First-principles data

formula	symmetry	case	method	remark	result
Si	Fd-3m	Se on Si's site at the Lomer edge dislocation, Burgers vector 1/2⟨110⟩, line along ⟨110⟩, glide plane (001), core structure: 5/7 ring, one defect per 15.4 Å of line	r²SCAN	this method missed its lab check; may be much too strong, as the cell's other dislocations add to the shear; the crystal between the cell's cores is strongly sheared	defect–dislocation binding energy for q = +1, positive for attraction 0.87 eV; defect–dislocation binding energy for q = +2, positive for attraction 0.61 eV; defect–dislocation binding energy for q = 0, positive for attraction 1.11 eV
indium phosphide	F-43m, No. 216	Ge_In at the In core of the 90° Shockley partial dislocation, Burgers vector 1/6⟨112⟩, line along ⟨110⟩, glide plane (111), core structure: glide set, with the double-period reconstruction, one defect per 16.7 Å of line	HSE06 on r²SCAN geometries	the same calculation in r2SCAN missed its lab check in Si; includes the potential of a charged line, which depends on the cell	binding energy to the dislocation (positive = attractive) at a Fermi level 0.82 eV above the VBM 0.93 eV; binding energy to the dislocation (positive = attractive) at a Fermi level 1.35 eV above the VBM 0.93 eV
gallium arsenide	F-43m, No. 216	Au_Ga at the As core of the 30° Shockley partial dislocation, Burgers vector 1/6⟨112⟩, line along ⟨110⟩, glide plane (111), core structure: glide set, with its core atoms paired along the line, one defect per 16.0 Å of line	r²SCAN	this method missed its lab check in Si; includes the potential of a charged line, which depends on the cell	binding energy to the dislocation (positive = attractive) at a Fermi level 0.1 eV above the VBM 1.24 eV; binding energy to the dislocation (positive = attractive) at a Fermi level 0.65 eV above the VBM 0.99 eV
aluminum arsenide	F-43m, No. 216	O_As at the Al core of the 90° Shockley partial dislocation, Burgers vector 1/6⟨112⟩, line along ⟨110⟩, glide plane (111), core structure: glide set, with the double-period reconstruction, one defect per 16.1 Å of line	HSE06 on r²SCAN geometries	the same calculation in r2SCAN missed its lab check in Si; includes the potential of a charged line, which depends on the cell	defect–dislocation binding energy for q = +1, positive for attraction 1.49 eV
silicon carbide	P63mc, No. 186	B_i at the C-terminated core of the 90° Shockley partial of a basal-plane dislocation, 4H polytype, Burgers vector 1/3⟨1-100⟩, line along ⟨11-20⟩, glide plane (0001), core structure: glide set, with the single-period reconstruction, one defect per 12.3 Å of line	dielectric-dependent r²SCAN hybrid on r²SCAN geometries	the same calculation in r2SCAN missed its lab check in Si; the clean core has a lower form, which was corrected for	defect–dislocation binding energy at midgap EF, q = -1 at the core and q = +1 in the bulk, positive for attraction 5.32 eV